First-principles data

Task: estimate the r2SCAN result for a complex of an arsenic substitutional on silicon and a sulfur substitutional on oxygen in low quartz (silicon dioxide) (charge -1, atom: S with 1 Si at 2.08 Å and 1 As at 2.28 Å, part of the defect).
Answer: ground-state q_Bader(S) -1.06 e